{"formula": "the gas-phase dissociative ionization e⁻ + SiH2(iBu) → SiH(iBu)⁺ + H + 2 e⁻", "xc": "B2GP-PLYP-D3(BJ)//ωB97X-D3(BJ)", "remark": "not checked against measurements", "thermochemical onset at 0 K [eV]": 10.59}